Calculated properties

Q: What does r²SCAN give for non-crystalline Hf–Zn–Ta–O (13.4 at.% Hf, 13.4 at.% Zn, 9.4 at.% Ta and 63.8 at.% O) (remark: a learned potential made the glass)?
A: The static dielectric constant is 18.7.

Q: What does r²SCAN give for non-crystalline Si–B–Ba–O–N (25.4 at.% Si, 11.1 at.% B, 3.2 at.% Ba, 39.2 at.% O and 21.1 at.% N) (remark: a learned potential made the glass)?
A: The static dielectric constant is 6.25.

Q: What does r²SCAN give for non-crystalline Al–Hf–O–N (35.9 at.% Al, 7.9 at.% Hf, 29.2 at.% O and 27 at.% N) (remark: a learned potential made the glass)?
A: The static dielectric constant is 11.2.

Q: What does r²SCAN give for non-crystalline InSe (atomic ratio In:Se = 11:89) (remark: a learned potential made the glass)?
A: The static dielectric constant is 11.3.

Task: estimate the r²SCAN result for non-crystalline Sn–In–Al–O (19.8 at.% Sn, 10.5 at.% In, 5.8 at.% Al and 64 at.% O) (remark: a learned potential made the glass).
Answer: static dielectric constant 13.8

Task: estimate the r²SCAN result for non-crystalline Al–Hf–Zr–O (13.5 at.% Al, 12.5 at.% Hf, 9.6 at.% Zr and 64.4 at.% O) (remark: a learned potential made the glass).
Answer: static dielectric constant 17.2

Q: What does r²SCAN give for amorphous Si71Ge15Al14 oxide (remark: a learned potential made the glass)?
A: The static dielectric constant is 4.38.

Q: What does r²SCAN give for amorphous Si61B28Li11 oxide (remark: a learned potential made the glass)?
A: The static dielectric constant is 4.15.

Task: estimate the r²SCAN result for non-crystalline Y–Si–O (32.1 at.% Y, 6.6 at.% Si and 61.3 at.% O) (remark: a learned potential made the glass).
Answer: static dielectric constant 16.6

Task: estimate the r²SCAN result for amorphous Hf79Zr11Lu10 oxide (remark: a learned potential made the glass).
Answer: static dielectric constant 19.1

Q: What does r²SCAN give for amorphous Al85Si9Hf6 oxide (remark: a learned potential made the glass)?
A: The static dielectric constant is 8.97.

Task: estimate the r²SCAN result for non-crystalline Al–Ba–Hf–O (27.8 at.% Al, 6.8 at.% Ba, 5.6 at.% Hf and 59.8 at.% O) (remark: a learned potential made the glass).
Answer: static dielectric constant 10.3

Task: estimate the r²SCAN result for amorphous Si67Mg20Al13 oxide (remark: a learned potential made the glass).
Answer: static dielectric constant 5.01

Task: estimate the r²SCAN result for non-crystalline Si–La–Hf–Ti–O (13.1 at.% Si, 12.4 at.% La, 6 at.% Hf, 3.9 at.% Ti and 64.6 at.% O) (remark: a learned potential made the glass).
Answer: static dielectric constant 15.3

Q: What does r²SCAN give for non-crystalline La–Al–Ge–Nb–O (13.9 at.% La, 11 at.% Al, 6.2 at.% Ge, 5.5 at.% Nb and 63.4 at.% O) (remark: a learned potential made the glass)?
A: The static dielectric constant is 17.0.

Q: What does r²SCAN give for amorphous La52Nb33Al15 oxide (remark: a learned potential made the glass)?
A: The static dielectric constant is 21.3.